Computed values

Formula; Space group; Case; Method; Result
tetragonal BaCu2Sb2; P4/nmm, no. 129; -; PET-MAD-S 1.6 (machine-learned potential); formation energy -0.55 eV atom⁻¹
GeO2; -; (001) film, about 10 Å thick, with Te for the outermost O; r²SCAN; EA 3.99 eV